{"formula": "BaMg2SeS2", "sg": "Immm", "xc": "optB88-vdW", "volume [Å³/atom]": 24.9}
{"formula": "Co2Ir2Sb4TeSe3", "sg": "P1", "xc": "DFT-HSE06", "energy of formation [eV/atom]": -0.44}
{"formula": "trigonal ordered ZnSe0.5Te0.5", "sg": "P3m1", "xc": "PET-MAD-S 1.6 (machine-learned potential)", "lowest optical phonon at the zone centre (negative if imaginary) [cm⁻¹]": 29.88}
{"formula": "trigonal HfSn4S6Se4", "sg": "P3m1", "case": "(0001) biaxial strain, ε = -1.5%", "xc": "DFT (LDA)", "remark": "doubtful: the gap is so narrow that the bands may be crossed or inverted", "calculated band gap [eV]": 0.10}
{"formula": "rhombohedral Sr2AsBr", "sg": "R-3m", "case": "+3.6% (0001) biaxial strain, out-of-plane dimension fixed", "xc": "WC", "calculated band gap [eV]": 1.46}
{"formula": "Cs2TlVSe4", "sg": "I-42m", "xc": "mBEEF", "energy of formation [eV/atom]": -0.99}
{"formula": "hexagonal YAg2Al", "sg": "P63/mmc", "xc": "rMS-RPBEl", "calculated band gap [eV]": 0.00}
{"formula": "orthorhombic ordered Cd0.25Hg0.75Te", "sg": "Amm2", "case": "[001], [100] shear strain component = +5.4%", "xc": "PBEsol+D3", "remark": "doubtful: the gap is so narrow that the bands may be crossed or inverted", "calculated band gap [eV]": 0.07}